First-principles data

interstitial H at the coincidence interface of Si-terminated CoSi2(111) with bcc Ta(110), area per solute 1.22 nm², surface cell ratio 5:8, relative rotation 24.7°, residual Ta strain 0.5% / -1.5% by r2SCAN (remark: not checked against measurements; an idealized interface, with no sites tried inside the Ta) → segregation energy at the most stable site, relative to an interstitial site in bulk CoSi2 (negative = favourable) -1.28 eV
the reaction CH2NH* → CHNH* + H* on Si-terminated tetragonal MoSi2(112) by r²SCAN+rVV10//rev-vdW-DF2 (remark: not checked against measurements) → Δ_rE for separately adsorbed species 0.33 eV